compound & symmetry & theory & G$_{VRH}$ [GPa] & modulus of elasticity (Hill average) [GPa] & stiffness matrix element C11 [GPa] & stiffness matrix element C12 [GPa] & stiffness matrix element C13 [GPa] \\
\hline
MgGeN$_{2}$ & R3m & PBEsol & 69.98 & 179.8 & 261.2 & 94.07 & 59.95 \\